Calculated properties

With PBEsol, we obtain for GeSi2N4 (space group Pm) (+2.4% biaxial strain in the (001) plane, other dimensions held) a nearest-neighbor distance averaged over all atoms of 1.778 angstrom, a shortest N–neighbor distance in the first coordination shell of 1.737 angstrom and a longest N–neighbour distance in the first coordination sphere of 1.863 angstrom.

With PBEsol, we obtain for BaCaNb2O6 (barium calcium niobium oxide) (space group P4/mmm) (+2.25% uniaxial strain along [100], other dimensions held) a nearest-neighbor distance averaged over all atoms of 2.178 angstrom, a shortest Ca–neighbor distance in the first coordination shell of 2.784 angstrom and a longest Ca–neighbour distance in the first coordination sphere of 2.881 angstrom.

With PBEsol, we obtain for MgZnGe2O6 (space group R3) (+2.4% uniaxial strain along [11-20], other dimensions held) a nearest-neighbor distance averaged over all atoms of 1.915 angstrom, a shortest Zn–neighbor distance in the first coordination shell of 1.993 angstrom and a longest Zn–neighbour distance in the first coordination sphere of 2.012 angstrom.

Calculations on the Mo-Nb-Ru compound MoNbRu2 (space group I4/mmm) (+5.4% shear strain between [001] and [110]) with PBE yield a nearest-neighbor distance averaged over all atoms of 2.706 angstrom, a shortest Mo–neighbor distance in the first coordination shell of 2.705 angstrom and a longest Mo–neighbour distance in the first coordination sphere of 2.861 angstrom.

Calculations on CdB2ZrO6 (space group R-3) (+2% biaxial strain in the (0001) plane, other dimensions held) with PBE yield a nearest-neighbor distance averaged over all atoms of 1.570 angstrom, a shortest O–neighbor distance in the first coordination shell of 1.394 angstrom and a longest O–neighbour distance in the first coordination sphere of 1.394 angstrom.

Calculations on ScInAlN3 (scandium indium aluminum nitride) (space group P3m1) (-2.25% biaxial strain in the (10-10) plane, other dimensions held) with LDA yield a nearest-neighbor distance averaged over all atoms of 2.114 angstrom, a shortest In–neighbor distance in the first coordination shell of 2.218 angstrom and a longest In–neighbour distance in the first coordination sphere of 2.263 angstrom.

With PBE, we obtain for Ta3TiVC5 (tantalum titanium vanadium carbide) (space group I4mm) (+2.25% uniaxial strain along [001], other dimensions held) a nearest-neighbor distance averaged over all atoms of 2.195 angstrom, a shortest V–neighbor distance in the first coordination shell of 2.201 angstrom and a longest V–neighbour distance in the first coordination sphere of 2.213 angstrom.

Calculations on NaSn2As2 (sodium tin arsenide) (space group R-3m) (+1% biaxial strain in the (0001) plane, other dimensions held) with PBEsol yield a nearest-neighbor distance averaged over all atoms of 2.779 angstrom, a shortest As–neighbor distance in the first coordination shell of 2.699 angstrom and a longest As–neighbour distance in the first coordination sphere of 2.699 angstrom.

With PBEsol, we obtain for LuTaO4 (lutetium tantalum oxide) (space group P2/c) (on the lattice of GdTaO4) a nearest-neighbor distance averaged over all atoms of 1.993 angstrom and a ⟨d⟩ from the Lu site to its 8 NNs of 2.395 angstrom.

Calculations on SnZrSe4 (tin zirconium selenide) (space group I-4) (+3% biaxial strain in the (001) plane, other dimensions held) with r2SCAN yield a nearest-neighbor distance averaged over all atoms of 2.551 angstrom, a shortest Se–neighbor distance in the first coordination shell of 2.550 angstrom and a longest Se–neighbour distance in the first coordination sphere of 2.555 angstrom.

Calculations on the Pt-Au compound PtAu (space group P4/mmm) (+1% biaxial strain in the (110) plane, other dimensions held) with PBEsol yield a nearest-neighbor distance averaged over all atoms of 2.826 angstrom, a shortest Au–neighbor distance in the first coordination shell of 2.826 angstrom and a longest Au–neighbour distance in the first coordination sphere of 2.860 angstrom.

Calculations on HfNb3N4 (hafnium niobium nitride) (space group Pmm2) (+1.5% biaxial strain in the (010) plane, other dimensions held) with PBEsol yield a nearest-neighbor distance averaged over all atoms of 2.214 angstrom, a shortest N–neighbor distance in the first coordination shell of 2.199 angstrom and a longest N–neighbour distance in the first coordination sphere of 2.247 angstrom.

Calculations on Nb2ZrPdSi4 (niobium zirconium palladium silicide) (space group Pm) (on the lattice of Nb2TiPdSi4) with PBEsol yield a nearest-neighbor distance averaged over all atoms of 2.518 angstrom and a ⟨d⟩ from the Zr site to its 11 NNs of 2.753 angstrom.

Calculations on SnS (space group Fm-3m) (on the lattice of SnSe) with r2SCAN yield a nearest-neighbor distance averaged over all atoms of 3.004 angstrom and a ⟨d⟩ from the S site to its 6 NNs of 3.004 angstrom.

Calculations on a two-dimensional crystal of InSbSeTe2 with PBE yield a nearest-neighbor distance averaged over all atoms of 2.821 angstrom, a height difference Δz between the highest and lowest atoms of 7.605 angstrom, a lattice constant a of 4.206 angstrom, a unit-cell parameter b of 7.412 angstrom and a ⟨d⟩ from the In site to its 6 NNs of 3.092 angstrom.

With PBEsol, we obtain for HfSiC2 (space group Cm) (on the lattice of TiSiC2) a nearest-neighbor distance averaged over all atoms of 1.903 angstrom and a ⟨d⟩ from the Hf site to its 4 NNs of 2.070 angstrom.

Calculations on Ru2Ir3Si10 (space group I4/mmm) (on the lattice of Ru2Co3Si10) with LDA yield a nearest-neighbor distance averaged over all atoms of 2.343 angstrom and a ⟨d⟩ from the Ir site to its 8 NNs of 2.355 angstrom.

Calculations on In2PI (space group P3m1) (+1.6% biaxial strain in the (0001) plane, other dimensions held) with PBE+D3(BJ) yield a nearest-neighbor distance averaged over all atoms of 2.877 angstrom, a shortest I–neighbor distance in the first coordination shell of 3.089 angstrom and a longest I–neighbour distance in the first coordination sphere of 3.174 angstrom.

With PBEsol, we obtain for ScTiInC (space group P-6m2) (+3.6% shear strain between [0001] and [11-20]) a nearest-neighbor distance averaged over all atoms of 2.377 angstrom, a shortest Ti–neighbor distance in the first coordination shell of 2.106 angstrom and a longest Ti–neighbour distance in the first coordination sphere of 2.114 angstrom.

With PBEsol, we obtain for Pd3Ni3GeSi2 (space group P-6) (-3% biaxial strain in the (0001) plane, other dimensions held) a nearest-neighbor distance averaged over all atoms of 2.319 angstrom, a shortest Ni–neighbor distance in the first coordination shell of 2.276 angstrom and a longest Ni–neighbour distance in the first coordination sphere of 2.292 angstrom.

With PBEsol, we obtain for CoNiIn (space group P3m1) (on the lattice of CoNiGe) a nearest-neighbor distance averaged over all atoms of 2.410 angstrom and a ⟨d⟩ from the In site to its 11 NNs of 2.536 angstrom.

Calculations on SnGe3Si2N8 (space group Pm) (+3% biaxial strain in the (001) plane, other dimensions held) with PBEsol yield a nearest-neighbor distance averaged over all atoms of 1.827 angstrom, a shortest N–neighbor distance in the first coordination shell of 1.722 angstrom and a longest N–neighbour distance in the first coordination sphere of 2.039 angstrom.

Calculations on rhombohedral Sb (+2% biaxial strain in the (0001) plane, other dimensions held) with PBE yield a nearest-neighbor distance averaged over all atoms of 2.977 angstrom, a shortest Sb–neighbor distance in the first coordination shell of 2.977 angstrom and a longest Sb–neighbour distance in the first coordination sphere of 2.977 angstrom.

Calculations on BaCaTi2O6 (barium calcium titanium oxide) (space group P4/mmm) (-2.4% biaxial strain in the (110) plane, other dimensions held) with PBE yield a nearest-neighbor distance averaged over all atoms of 2.079 angstrom, a shortest Ti–neighbor distance in the first coordination shell of 1.868 angstrom and a longest Ti–neighbour distance in the first coordination sphere of 1.982 angstrom.

Calculations on the W-Mo compound W3Mo (space group P2/m) (-2.4% biaxial strain in the (100) plane, other dimensions held) with PBE yield a nearest-neighbor distance averaged over all atoms of 2.685 angstrom, a shortest W–neighbor distance in the first coordination shell of 2.683 angstrom and a longest W–neighbour distance in the first coordination sphere of 2.758 angstrom.

Calculations on Nb2TiWO8 (niobium titanium tungsten oxide) (space group Cm) (+1.5% uniaxial strain along [001], other dimensions held) with r2SCAN yield a nearest-neighbor distance averaged over all atoms of 1.915 angstrom, a shortest Ti–neighbor distance in the first coordination shell of 1.930 angstrom and a longest Ti–neighbour distance in the first coordination sphere of 2.220 angstrom.

Calculations on a two-dimensional crystal of HfZrNbSe6 (hafnium zirconium niobium selenide) (+0.75% biaxial strain in its plane) with PBE yield a nearest-neighbor distance averaged over all atoms of 2.651 angstrom, a height difference Δz between the highest and lowest atoms of 3.211 angstrom, a shortest Zr–neighbor distance in the first coordination shell of 2.704 angstrom and a longest Zr–neighbour distance in the first coordination sphere of 2.704 angstrom.

Calculations on GeSi4C5 (space group I-4) (on the lattice of SnSi4C5) with PBEsol yield a nearest-neighbor distance averaged over all atoms of 1.932 angstrom and a ⟨d⟩ from the Ge site to its 4 NNs of 2.016 angstrom.

With PBEsol, we obtain for PbAs2O6 (space group P-31m) (on the lattice of HgAs2O6) a nearest-neighbor distance averaged over all atoms of 1.902 angstrom and a ⟨d⟩ from the Pb site to its 6 NNs of 2.414 angstrom.

Calculations on a two-dimensional crystal of WMoS4 (tungsten molybdenum sulfide) (+1% biaxial strain in its plane) with PBE yield a nearest-neighbor distance averaged over all atoms of 2.421 angstrom, a height difference Δz between the highest and lowest atoms of 3.114 angstrom, a shortest S–neighbor distance in the first coordination shell of 2.417 angstrom and a longest S–neighbour distance in the first coordination sphere of 2.430 angstrom.

Calculations on HfW7N8 (hafnium tungsten nitride) (space group Cmmm) (on the lattice of HfNb7N8) with r2SCAN yield a nearest-neighbor distance averaged over all atoms of 2.102 angstrom and a ⟨d⟩ from the W site to its 6 NNs of 2.235 angstrom.

With PBEsol, we obtain for CoPd3GeSi3 (space group Pm) (+2% biaxial strain in the (001) plane, other dimensions held) a nearest-neighbor distance averaged over all atoms of 2.390 angstrom, a shortest Ge–neighbor distance in the first coordination shell of 2.408 angstrom and a longest Ge–neighbour distance in the first coordination sphere of 2.580 angstrom.